Calculated properties

| compound | space group | case | theory | ⁶⁹Ga quadrupole coupling constant [MHz] | atomic spin population (Voronoi partitioning) [electrons] |
|---|---|---|---|---|---|
| wurtzite GaN | P63mc | Al_Ga-Mn_Ga, charge -1, spin 5/2, about C1 symmetry, nucleus: Ga with 4 N at 1.90 to 1.96 Å, 3.2 Å from the atom with the most spin | r²SCAN on HSE06 geometries | -12.3 | 0.011 |